Calculated properties

the gas-phase dissociation Si(GeH3)(NMe2)3 → Si(NMe2)3 + GeH3 by B2GP-PLYP-D3(BJ)//ωB97X-D3(BJ) (remark: not checked against measurements) → ΔE_diss(0 K) 3.27 eV
gas-phase dissociation AgCl(PMe3) → Ag(PMe3) + Cl by CCSD(T)//ωB97X-D3(BJ) (remark: not checked against measurements) → ΔE_diss(0 K) 4.53 eV